With PET-OMAD-S (machine-learned potential), we obtain for Ga$_2$Al$_2$P$_3$Sb (P3m1, trigonal) (remark: without LO-TO splitting) a highest phonon wavenumber at q = 0 (without LO–TO splitting) of 424 1/cm.
With r²SCAN, we obtain for InGa2P2Sb (Cm) a formation enthalpy of -0.27 eV atom⁻¹.
Calculations on HgZnSe$_2$ (Pmc2$_1$, orthorhombic) (lattice fixed to that of HgCdSe$_2$) with B3PW91 yield a calculated smallest valence-to-conduction band gap at the same k-point of 0.877 eV.
With HSE06, we obtain for NbNi4Ga (C2/m) (-1% biaxial strain in the (010) plane) (remark: doubtful: it relaxed to a cell whose proportions differ from the given one's by over 8%) an electronic density of states near the Fermi level (within about 0.2 eV) of 0.465 states/eV per atom, an elastic strain energy of 1.071 meV atom⁻¹ and an average in-plane stress (tensile positive) of -1.134 GPa.
Calculations on Os2O5 (C2/m) with TM yield an electronic density of states near the Fermi level (within about 0.2 eV) of 0.370 states/eV per atom.
With RPA@r2SCAN, we obtain for Cs2MgH4 (I4/mmm) a formation enthalpy of -0.34 eV atom⁻¹.
Calculations on sphalerite (zinc monosulfide) (under biaxial strain of -2% in the (110) plane) with PBEsol on HSE06 bands with spin–orbit coupling yield a direction-averaged μ$_e$ at 300 K of 466.3 cm2/V·s, a μ$_n$ (∥ strain plane, avg., 300 K) of 453.1 cm2/V·s, a cross-plane electron mobility (normal to the strained plane, 300 K) of 492.5 cm2/V·s, a direction-averaged hole drift mobility at 300 K of 65.57 cm2/V·s, a mean μ$_p$ within the strained plane at T = 300 K of 84.77 cm2/V·s and a mobility of holes along the normal to the strained plane at T = 300 K of 27.16 cm2/V·s. As measured, unstrained ZnS (cubic, F-43m) has a hole mobility of 0.001 m²/(V s) (298 K). As measured, unstrained ZnS (zincblende, F-43m) has an electron mobility of 0.014 m²/(V s) (293 K).
With PBEsol, we obtain for β-beryllium monoxide ([110] axis strained uniaxially by -1%) (remark: without LO-TO splitting) a highest phonon wavenumber at q = 0 (without LO–TO splitting) of 970 1/cm. Experiment gives unstrained BeO (bromellite, P63mc) a highest zone-centre phonon of 1097 cm⁻¹ (Raman).
Calculations on CdZn$_3$S$_4$ (P$\bar{4}$m2, tetragonal) with r2SCAN+D4 yield a lowest ω$_{opt}$(Γ) (< 0 if imaginary) of 54.79 1/cm, an average high-frequency dielectric constant of 5.480, a n$_∞$ (orientational average) of 2.341 and a double refraction (n$_e$ − n$_o$) of 0.015.
Calculations on TlIn$_4$I$_4$Br (Immm, orthorhombic) with PET-MAD-S 1.6 (machine-learned potential) yield a highest Γ-point phonon frequency of the simulation cell of 89.79 1/cm and a ΔE$_{mix}$ vs. Immm TlIn$_4$I$_5$ and Immm TlIn$_4$Br$_5$ of 3.243 meV atom⁻¹.
With LDA, we obtain for TaNi3Al2 (P4/mmm) an electronic density of states near the Fermi level (within about 0.2 eV) of 0.632 states/eV per atom.
With r²SCAN, we obtain for Ga$_2$AsSb (P3m1, trigonal) a calculated energy gap of 0.00 eV. Measurements on GaAs0.5Sb0.5 (alloy, F-43m) find a band gap of 0.81 eV.